DFT results

Crystal  System  Method  Remark  Total intrinsic atomic orbital (IAO) charge on the outer waters [e]
[B(H₂PO₄)(OH)₂(H₂O)] in water  tetrahedral, singlet, ligand bound by 1 phosphoryl O, protonated at phosphoryl O ×2; ligand, in any protonation state: phosphate  ωB97M-V/SMD//B3LYP-D4 with 12 explicit outer waters  -  0.26
Au(C₂H₃N₃)(OH)(H₂O)₂²⁺ (aq)  square planar, singlet, ligand bound by 1 ring N, protonated at ring N; ligand, in any protonation state: 1,2,4-triazole  ωB97M-V/SMD//B3LYP-D4 with 12 explicit outer waters  -  0.61
[Hf(HPO₄)(OH)₂(H₂O)₃] in water  pentagonal bipyramidal, singlet, ligand bound by 2 phosphoryl O, protonated at phosphoryl O; ligand, in any protonation state: phosphate  ωB97M-V/SMD//B3LYP-D4 with 12 explicit outer waters  -  0.19
aqueous [Bi(C2H8N2)(H2O)5]³⁺  pentagonal bipyramidal, singlet, ligand bound by 2 amine N; ligand, in any protonation state: ethylenediamine  ωB97M-V/SMD//B3LYP-D4 with 12 explicit outer waters  -  0.57
aqueous [Pt(NH3)3(H2O)]²⁺  square planar, singlet  ωB97M-V/SMD//B3LYP-D4 with 12 explicit outer waters  -  0.29
aqueous [WF6(H2O)]  capped trigonal prismatic, singlet  ωB97M-V/SMD//B3LYP-D4 with 12 explicit outer waters  a species often fell apart among outer waters  0.28
[Fe(CN)₃(H₂O)₃] in water  octahedral, doublet, ligand bound by 3 C; ligand, in any protonation state: cyanide  ωB97M-V/SMD//B3LYP-D4 with 12 explicit outer waters  -  0.37
aqueous [PdCl4]²⁻  square planar, singlet  ωB97M-V/SMD//B3LYP-D4 with 12 explicit outer waters  -  -0.30
Au(NH₃)₂(OH)(H₂O)²⁺ (aq)  four-coordinate square planar, total spin 0  ωB97M-V/SMD//B3LYP-D4 with 12 explicit outer waters  -  0.43
aqueous [MoF6]⁻  octahedral, doublet  ωB97M-V/SMD//B3LYP-D4 with 12 explicit outer waters  -  -0.11
[Cu(C₄H₄O₅)(H₂O)₅] in water  octahedral, doublet, ligand bound by 1 carboxyl O, protonated at alcohol O; ligand, in any protonation state: L-malate  ωB97M-V/SMD//B3LYP-D4 with 12 explicit outer waters  -  0.00
Ru(C₂H₃N₃)(OH)(H₂O)₄²⁺ (aq)  octahedral, doublet, ligand bound by 1 ring N, protonated at ring N; ligand, in any protonation state: 1,2,3-triazole  ωB97M-V/SMD//B3LYP-D4 with 12 explicit outer waters  -  0.55
RuO₂F₂(OH)⁻ (aq)  trigonal bipyramidal, triplet  ωB97M-V/SMD//B3LYP-D4 with 12 explicit outer waters  -  -0.11
aqueous [Ta(C4H3O6)(OH)3]⁻  octahedral, singlet, ligand bound by 1 alcohol O and 2 carboxyl O, protonated at alcohol O; ligand, in any protonation state: L-tartrate  ωB97M-V/SMD//B3LYP-D4 with 12 explicit outer waters  -  -0.17
VOCl(OH)₂(H₂O)⁻ (aq)  trigonal bipyramidal, doublet  ωB97M-V/SMD//B3LYP-D4 with 12 explicit outer waters  -  -0.25
La(H₃SiO₄)(H₂O)₇²⁺ (aq)  square antiprismatic, singlet, ligand bound by 1 O, protonated at O ×3; ligand, in any protonation state: silicate  ωB97M-V/SMD//B3LYP-D4 with 12 explicit outer waters  -  0.47